First-principles data

1. tetragonal magnesium boron nitride (Mg3BN3) in P4/mmm, neutral magnesium vacancy defect (Vac_Mg) (4-fold site), 56-atom cell, from the pure elements: GGA-PBEsol ΔE_f 4.58 eV